Simulation summary

According to PBEsol ΔSCF on r2SCAN+rVV10 geometries, a Ti atom (in C6H18N3Ti; bonded to 3 N, and to P of the surface) of the adsorbed product of the step Ti(NMe2)4 → Ti(NMe2)3* + NMe2* on InP(110) (clean surface) (θ = 0.68 nm⁻²) (remark: not checked against measurements; the product may have lower forms; less sure, as electrons probably drifted into a level that the hole pulls down; less sure for a transition metal in a compound) has a core-level Ti 2p3/2 binding-energy shift (relative to Ti bonded to 4 N in gaseous Ti(NMe2)4) of 0.21 eV.

According to PBEsol ΔSCF on r2SCAN+rVV10 geometries, a surface Ti atom (bonded to 8 Si, and to C and Co of the adsorbate; 0.1 Å below the adsorbate-free surface's top heavy atom) beside reacted Co(CO)3(NO) (split into C3CoO3 (on Si and Ti), N (on Si and Ti) and O (on Si and Ti)) on bare (001) surface of C54-TiSi2 (θ = 0.64 nm⁻²) (remark: its lab check passed, but had no case like this; the thin slab distorts; the surface is metastable, as it has a lower form; other products may be lower) has a titanium 2p3/2 core-electron binding energy shift (ΔCEBE) from the same level in the substrate of 0.50 eV.

According to RPBE ΔSCF on r2SCAN+rVV10 geometries, a Ti atom (in Cl3Ti; bonded to 3 Cl, and to N and Ti of the surface) of the adsorbed product of the step TiCl4 → TiCl3* + Cl* on TiN(100) (clean surface) (θ = 0.86 nm⁻²) (remark: not checked against measurements; not fully relaxed in its magnetic state; the product may have lower forms; less sure for a transition metal in a compound) has a XPS chemical shift of Ti 2p3/2 vs. Ti bonded to 4 Cl in TiCl4(g) (adsorbate-free surface work function added) of -7.83 eV.

According to PBEsol ΔSCF on r2SCAN+rVV10 geometries, a Ti atom (in Br3Ti; bonded to 3 Br, and to O and 2 Ru of the surface) of reacted TiBr4 (split into Br3Ti (on O and Ru) and Br (on Ru)) on (0001) face of ruthenium with 25% of its hcp hollows filled by oxygen in a 2×2 superstructure (θ = 0.99 nm⁻²) (remark: not checked against measurements; other products may be lower; less sure for a transition metal in a compound) has a XPS chemical shift of Ti 2p3/2 vs. Ti bonded to 4 Br in TiBr4(g) (adsorbate-free surface work function added) of -3.45 eV.

According to r2SCAN ΔSCF on r2SCAN+rVV10 geometries, a Ti atom (in I3Ti; bonded to 3 I, and to 4 W of the surface) of reacted TiI4 (split into I3Ti (on W) and I (on W)) on bare W(110) surface (θ = 0.88 nm⁻²) (remark: not checked against measurements; other products may be lower; less sure for a transition metal in a compound) has a core-level Ti 2p3/2 binding-energy shift (relative to Ti bonded to 4 I in gaseous titanium tetraiodide, after adding the adsorbate-free surface's work function) of -4.14 eV, an initial-state part of the Ti 2p3/2 shift (relative to Ti bonded to 4 I in gaseous titanium tetraiodide, after adding the adsorbate-free surface's work function) of -1.41 eV and a final-state (screening) part of the Ti 2p3/2 shift (relative to Ti bonded to 4 I in gaseous titanium tetraiodide, after adding the adsorbate-free surface's work function) of -2.73 eV.

At the PBEsol ΔSCF on r2SCAN+rVV10 geometries level, a Ti atom (bonded to 4 F, and to O of the surface) of intact adsorbed TiF4 on Ir(111), with a quarter layer of O in fcc hollows (2×2) (coverage 0.98 per nm²) (remark: not checked against measurements; partly dissociated, with a bond stretched by over 18%; a bond of the surface opens; less sure for a transition metal in a compound) shows a XPS chemical shift of Ti 2p3/2 vs. Ti bonded to 4 F in TiF4(g) (adsorbate-free surface work function added) of -5.16 eV.

According to PBEsol ΔSCF on r2SCAN+rVV10 geometries, a Ti atom (bonded to 4 Cl, and to 2 O of the surface) of intact adsorbed TiCl4 on (10-10)-oriented AlN whose outermost Al atoms each carry one OH and whose outermost N atoms each carry one H (θ = 1.08 nm⁻²) (remark: not checked against measurements; the surface is metastable, as it has a lower form; less sure, as electrons probably drifted into a level that the hole pulls down; less sure for a transition metal in a compound) has a XPS chemical shift of Ti 2p3/2 vs. Ti bonded to 4 Cl in TiCl4(g) of -1.94 eV.

According to r2SCAN ΔSCF on r2SCAN+rVV10 geometries, a Ti atom (in C12H21O5Ti; bonded to 2 O and 3 C, and to O of the surface) of the adsorbed product of the step O-Ti(C5Me5)(OMe)2* + O3 → O-Ti(OMe)2(C5Me5O3)* (earlier: Ti(C5Me5)(OMe)3 binds at O-H and loses OMe as MeOH) on low-cristobalite SiO2 (101) facet terminated by single silanols at 4.9/nm² (θ = 0.61 nm⁻²) (remark: not checked against measurements; the product may have lower forms; less sure for a transition metal in a compound) has a core-level Ti 2p3/2 binding-energy shift (relative to Ti bonded to 3 O and 5 C in gaseous Ti(C5Me5)(OMe)3) of 0.90 eV, an initial-state part of the Ti 2p3/2 shift (relative to Ti bonded to 3 O and 5 C in gaseous Ti(C5Me5)(OMe)3) of 1.51 eV and a final-state (screening) part of the Ti 2p3/2 shift (relative to Ti bonded to 3 O and 5 C in gaseous Ti(C5Me5)(OMe)3) of -0.61 eV.

At the PBEsol ΔSCF on r2SCAN+rVV10 geometries level, a Ti atom (in C4H12O4Ti; bonded to 4 O, and to O of the surface) of reacted Ti(OMe)4 (turned into C4H13O5Ti (with OH from the slab, on Si)) on Si(100)-(2×1) with one OH and one H coadsorbed on each dimer in a non-alternating arrangement along the row (θ = 0.85 nm⁻²) (remark: not checked against measurements; the surface is metastable, as it has a lower form; other products may be lower; less sure, as electrons probably drifted into a level that the hole pulls down; less sure for a transition metal in a compound) shows a core-level Ti 2p3/2 binding-energy shift (relative to Ti bonded to 4 O in gaseous Ti(OMe)4) of -1.15 eV.

At the r2SCAN ΔSCF on r2SCAN+rVV10 geometries level, a surface Ti atom (bonded to 5 O, and to F of the adsorbate; 0.8 Å below the adsorbate-free surface's top heavy atom) beside intact adsorbed hexafluoroacetylacetone (enol) on bare anatase TiO2(101) (coverage 0.86 per nm²) (remark: its lab check passed, but had no case like this; at best metastable, as a reacted form is lower; less sure, as electrons probably drifted into a level that the hole pulls down; less sure for a transition metal in a compound) shows a titanium 2p3/2 core-electron binding energy shift (ΔCEBE) from the same level in the substrate of -0.21 eV and a Ti 2p3/2 final-state shift vs. the substrate line of 0.20 eV.

At the PBEsol ΔSCF on r2SCAN+rVV10 geometries level, a Ti atom (in Cl3Ti; bonded to 3 Cl, and to 2 O of the surface) of the adsorbed product of the step TiCl4 → TiCl3* + Cl* on MgO(100) (clean surface) (θ = 0.71 nm⁻²) (remark: not checked against measurements; the product may have lower forms; less sure, as electrons probably drifted into a level that the hole pulls down; less sure for a transition metal in a compound) shows a XPS chemical shift of Ti 2p3/2 vs. Ti bonded to 4 Cl in TiCl4(g) of -3.22 eV.

According to PBEsol ΔSCF on r2SCAN+rVV10 geometries, a Ti atom (in Cl3Ti; bonded to 3 Cl, and to S of the surface) of the adsorbed product of the step S-H* + TiCl4 → S-TiCl3* + HCl on Ge(100)-(2×1) with one SH and one H coadsorbed on each dimer in a non-alternating arrangement along the row (θ = 0.78 nm⁻²) (remark: not checked against measurements; the product may have lower forms; less sure, as electrons probably drifted into a level that the hole pulls down; less sure for a transition metal in a compound) has a XPS chemical shift of Ti 2p3/2 vs. Ti bonded to 4 Cl in TiCl4(g) of -3.14 eV.